Computed values

amorphous InGaZnO4 of low density (4.75 g/cm³), O atom (bonded to 2 In and 1 Ga; 2.67 Å from the defect) at interstitial H (charge -1; as H on metal; nearest metals In at 1.9 Å, In at 1.9 Å, Ga at 3.2 Å, Ga at 3.2 Å and Zn at 3.3 Å) by HSE06 on r2SCAN geometries (remark: such values missed their lab check; a learned potential made the glass; usually not the lowest form at this charge; includes a lasting rearrangement of the glass) → ¹⁷O quadrupole coupling constant (C_Q) 4.19 MHz
atomic Zr adsorbed on Si-terminated ZrSi2(021) (axes c < a < b) by optB88-vdW//rev-vdW-DF2 (remark: the same calculation in rev-vdW-DF2 missed its lab check) → formation energy relative to the Zr bulk phase -0.37 eV
[TiCl₃(H₂O)₃]⁺(aq) + Cl⁻(aq) ⇌ [TiCl₄(H₂O)₂](aq) + H₂O by PBE0-D3(BJ)/SMD//B3LYP-D4 with no outer waters (remark: the same calculation in ωB97M-V/SMD missed its lab check; the method's mean absolute error on like measurements is 8.8 log units) → log10 K_assoc at T = 25 °C 11.9
gaseous SeF5, name: selenium pentafluoride by binary-encounter-Bethe (BEB) theory on Hartree-Fock orbitals with an ωB97M-V threshold (remark: not checked against measurements) → maximum total electron ionization cross section σ_max 7.20 Å², electron energy at the ionization cross section maximum 125 eV